Simulation summary

[r2SCAN meta-GGA] monoclinic O₁₁P₂W₂ (space group P2₁/m, #11): second-order elastic constant C46 = 6.3 GPa
[r2SCAN+rVV10 shifted to the HSE06 gap] monoclinic C₅H₈AgBrN₂ (space group C2/c, #15): absorption threshold for vertical transitions at α = 1 μm⁻¹ = 4.08 eV, computed E_onset − Eg = 0.05 eV, absorption threshold for vertical transitions at α = 10 μm⁻¹ = 5.74 eV, direct optical absorption coefficient α at λ = 589 nm = 0.00 per μm, ideal solar conversion efficiency of a 0.5 micron thick PV cell without phonon-assisted absorption = 0.0 %
[r2SCAN meta-GGA] tetragonal La₅Sc₂Mg intermetallic (space group I4mm, #107): La–La nearest-neighbor distance = 3.32 angstrom, NN La–Mg separation = 3.51 angstrom, NN La–Sc separation = 3.51 angstrom
[r2SCAN meta-GGA] orthorhombic La₂CoNi₂ intermetallic (space group Immm, #71): formation energy from the elements = -0.15 eV atom⁻¹
[r2SCAN+rVV10] orthorhombic CsTl₂NbO₄ (cesium thallium niobium oxide) (space group Pmn2₁, #31): convex hull distance ΔE_hull = 70 meV per atom, E_coh per atom = 4.88 eV atom⁻¹, mass per unit volume = 6.21 g/cm³, formation energy with SOC = -1.884 eV atom⁻¹
[r2SCAN meta-GGA] orthorhombic SmNiSi₃ (samarium nickel silicide) (space group Cmmm, #65): second-order elastic constant C11 = 243 GPa, second-order elastic constant C12 = 70.5 GPa, second-order elastic constant C13 = 53.8 GPa, second-order elastic constant C22 = 307 GPa, second-order elastic constant C23 = 65.3 GPa, second-order elastic constant C33 = 214 GPa
[r2SCAN shifted to the HSE06 gap] orthorhombic CsPu₂F₇ (cesium plutonium fluoride) (space group Cmmm, #65): absorption threshold for vertical transitions at α = 1 μm⁻¹ = 4.07 eV, computed E_onset − Eg = 0.19 eV, absorption threshold for vertical transitions at α = 10 μm⁻¹ = 6.86 eV, direct optical absorption coefficient α at λ = 589 nm = 0.00 per μm, ideal solar conversion efficiency of a 0.5 micron thick PV cell without phonon-assisted absorption = 0.0 %
[r2SCAN+rVV10] orthorhombic Sr₂BiF (strontium bismuth fluoride) (space group Cmce, #64): NN Sr–F separation = 2.47 angstrom, NN Sr–Bi separation = 3.23 angstrom
[r2SCAN meta-GGA] Y3BiO6 (space group R-3): electron effective mass m* = 4.60 m_0
[r2SCAN meta-GGA] TiFeGa5 (space group P4/mmm): maximum local spin magnetic moment μ_spin within a sphere = 1.79 Bohr magnetons
[r2SCAN meta-GGA] monoclinic MnN₂Pu₂Te₂ (space group C2/m, #12): absolute value of the nuclear quadrupole coupling constant of nitrogen = 1.02 MHz, highest nuclear quadrupole resonance frequency of nitrogen = 0.838 MHz, Te-site Vzz = -10.9 ×10²¹ V/m², ηQ(Te) = 0.60
[r2SCAN+rVV10 shifted to the HSE06 gap] triclinic In₂(C₂O₄)(SeO₃)₂·4H₂O (space group P1̄, #2): refractive index n at 23° from [010] (λ = 589 nm) = 1.63, refractive index for 589 nm light polarised at an angle of 31° to the a-axis = 1.75, RI at 589 nm (22° from the c axis) = 1.82